Computed values

Crystal  Symmetry  Case  Functional  Result
InS  #12  2D slab, thickness of 3 layers  PBEsol+D3(BJ)  ionization potential 5.8 eV
C54 TiSi2  -  neutral silicon monovacancy (VSi), 36-site supercell  DFT-PBEsol  mean outward shift of the defect site's first shell of neighbours -0.024 Å; largest shift of a host atom 0.103 Å